{"compound": "Nb₃B₄ (010)", "space_group": "#71", "system": "4.9 Å film", "method": "r²SCAN", "surface energy [J/m2]": 3.84}
{"compound": "KHgSe", "space_group": "C2/m", "system": "(001) surface, 14.5 Å film", "method": "PET-MAD-S 1.6+D3(BJ) (machine-learned potential)", "surface energy [J/m2]": 0.26}
{"compound": "Ca4N2BrI", "space_group": "R-3m", "system": "(11-20) surface, 9.3 Å film", "method": "HSE", "surface energy [J/m2]": 0.73}
{"compound": "Ti3Pd4In2", "space_group": "P-3m1", "system": "(10-10) surface, 15.4 Å film", "method": "r²SCAN", "surface energy [J/m2]": 1.56}
{"compound": "Cr₄GeC₂As (11-20)", "space_group": "#187", "system": "5.9 Å film", "method": "r²SCAN", "remark": "doubtful: it includes the strain energy of another functional's geometry", "surface energy [J/m2]": 1.70}
{"compound": "K₂CuIrH₆ (11-20)", "space_group": "#164", "system": "5.6 Å film", "method": "r2SCAN+D3(BJ)", "surface energy [J/m2]": 0.46}
{"compound": "Ti₃CrRu₄ (110)", "space_group": "#123", "system": "8.6 Å film", "method": "GGA-PBEsol", "surface energy [J/m2]": 2.72}
{"compound": "K₄InBr₅ (001)", "space_group": "#87", "system": "9.8 Å film", "method": "HISS", "remark": "doubtful: it includes the strain energy of another functional's geometry", "surface energy [J/m2]": 0.10}
{"compound": "Ba₃Sr₂In₄ (10-11)", "space_group": "#164", "system": "18.4 Å film", "method": "HSE", "remark": "doubtful: it includes the strain energy of another functional's geometry", "surface energy [J/m2]": 0.49}
{"compound": "Ta₄Mo₃ (0001)", "space_group": "#166", "system": "19.6 Å film", "method": "optB88-vdW", "remark": "doubtful: it includes the strain energy of another functional's geometry", "surface energy [J/m2]": 2.93}
{"compound": "barium orthosilicate (010)", "space_group": "#11", "system": "14.2 Å film", "method": "HSE", "surface energy [J/m2]": 0.56}
{"compound": "PdNiCu₂ (11-20)", "space_group": "#166", "system": "3.9 Å film", "method": "SevenNet-l3i5 (machine-learned potential)", "surface energy [J/m2]": 1.72}
{"compound": "Y₄RhNi (001)", "space_group": "#15", "system": "10.1 Å film", "method": "SOGGA", "remark": "doubtful: it includes the strain energy of another functional's geometry", "surface energy [J/m2]": 1.20}
{"compound": "Ti₂Cr₂CN₃ (11-20)", "space_group": "#166", "system": "4.4 Å film", "method": "MACE-MPA-0 (machine-learned potential)", "surface energy [J/m2]": 2.49}
{"compound": "Ir₆Al₂B (111)", "space_group": "#225", "system": "18.1 Å film", "method": "GGA-PBEsol", "surface energy [J/m2]": 2.50}
{"compound": "Ba4SbTe2Br", "space_group": "I4/mmm", "system": "(100) surface, 10.3 Å film", "method": "SCAN", "remark": "doubtful: it includes the strain energy of another functional's geometry", "surface energy [J/m2]": 0.31}
{"compound": "AuIn₂SnBi (11-20)", "space_group": "#156", "system": "6.8 Å film", "method": "r2SCAN+SOC", "remark": "doubtful: it includes the strain energy of another functional's geometry", "surface energy [J/m2]": 0.51}
{"compound": "Mg₂ZnO₃ (100)", "space_group": "#36", "system": "14.7 Å film", "method": "MACE-MPA-0 (machine-learned potential)", "surface energy [J/m2]": 1.34}
{"compound": "MgZn2S3", "space_group": "Imm2", "system": "(010) surface, 17.4 Å film", "method": "GGA-PBEsol", "surface energy [J/m2]": 0.52}
{"compound": "SrHN", "space_group": "Cmcm", "system": "(001) surface, 10.8 Å film", "method": "SevenNet-0 (machine-learned potential)", "surface energy [J/m2]": 0.22}
{"compound": "Zr2CoGe", "space_group": "P21/m", "system": "(001) surface, 13.7 Å film", "method": "r²SCAN", "surface energy [J/m2]": 1.77}
{"compound": "KNO2", "space_group": "P21/c", "system": "(001) surface, 16.8 Å film", "method": "LDA", "remark": "doubtful: it includes the strain energy of another functional's geometry", "surface energy [J/m2]": 0.18}
{"compound": "CuFeSb (100)", "space_group": "#129", "system": "9.6 Å film", "method": "HSE", "remark": "doubtful: it includes the strain energy of another functional's geometry", "surface energy [J/m2]": 0.98}
{"compound": "NbNi2", "space_group": "P63/mmc", "system": "(10-10) surface, 12.3 Å film", "method": "optB88-vdW", "remark": "doubtful: it includes the strain energy of another functional's geometry", "surface energy [J/m2]": 2.62}
{"compound": "zinc metasilicate (100)", "space_group": "#62", "system": "9.8 Å film", "method": "r²SCAN", "surface energy [J/m2]": 1.20}
{"compound": "Sr₂PdZn (11-20)", "space_group": "#160", "system": "4.4 Å film", "method": "r²SCAN", "surface energy [J/m2]": 0.60}
{"compound": "V₃Rh₂Pt (110)", "space_group": "#123", "system": "7.6 Å film", "method": "OFR2", "remark": "doubtful: it includes the strain energy of another functional's geometry", "surface energy [J/m2]": 2.85}
{"compound": "yttrium chromate(V)", "space_group": "#141", "system": "(110) face, 5.0 Å film", "method": "BLYP", "remark": "doubtful: it includes the strain energy of another functional's geometry", "surface energy [J/m2]": 0.61}
{"compound": "MgHgTe₂ (100)", "space_group": "#31", "system": "6.9 Å film", "method": "WC", "remark": "doubtful: it includes the strain energy of another functional's geometry", "surface energy [J/m2]": 0.35}
{"compound": "TaIrCo (10-10)", "space_group": "#194", "system": "11.0 Å film", "method": "PET-OMat-S (machine-learned potential)", "surface energy [J/m2]": 2.40}
{"compound": "HfZr₂Co₃ (10-10)", "space_group": "#164", "system": "3.8 Å film", "method": "GGA-PBEsol", "surface energy [J/m2]": 2.07}
{"compound": "Y₅PtTe₄ (110)", "space_group": "#139", "system": "6.0 Å film", "method": "BEEF-vdW", "remark": "doubtful: it includes the strain energy of another functional's geometry", "surface energy [J/m2]": 0.46}